Calculated properties

Within r2SCAN, NiIrMnV (space group Pmmm, No. 47) (under uniaxial strain of +1% in the [100] direction) (remark: doubtful) is found to have a net magnetic moment of 0.6 μB per atom.

HgSc4As4Se (space group R3m) (+3% uniaxial strain along [11-20], other dimensions held) was studied in PBEsol, where its lowest optical phonon at the zone centre (negative if imaginary) equals 15.11 cm⁻¹.

SrKSCl (space group R3m, No. 160) was studied in TASK, where its theoretical band gap equals 5.4 eV.

Within HSE06, SrIn4 (space group I4/mmm) is found to have a volume of 30 Å³ per atom.

AuGaTe2 (space group P1) (+0.5% biaxial strain in the (001) plane) was studied in PET-OMat-S+D3(BJ) (machine-learned potential), where its volume equals 28 Å³ per atom.

Within TPSS, Mg2NaRbP2 (space group P4mm, No. 99) is found to have a volume of 26 Å³ per atom.

H2MgO2 (space group Cm, No. 8) was studied in LDA, where its theoretical band gap equals 4.4 eV.

Within r2SCAN0, GeSi2 (space group Imma, No. 74) is found to have a theoretical band gap of 1.8 eV.

SrAu2Ga (space group R-3m) was studied in PBEsol, where its bulk modulus equals 62 GPa.

Within BLYP, GaBNP (space group P3m1, No. 156) is found to have a mean electron effective mass of 0.21 electron masses.

Within HSE06, YLaIn4 (space group F-43m, No. 216) is found to have a formation energy of -0.5 eV per atom.

Mo2TaHf (space group P4/mmm, No. 123) was studied in PET-OMAD-S (machine-learned potential), where its formation energy equals -0.1 eV per atom.